Simulation summary

When K substituting for Ba (KBa) (site 1 of 2) in Hf2YBa3O9 (P-3m1) (16.7% K) is calculated with HSE06 (remark: doubtful: a missing or small moment may come from starting with too little spin, or none), the near-Fermi-level density of states (DOS, window half-width ≈ 0.4 eV) is 0.552 states/eV per atom.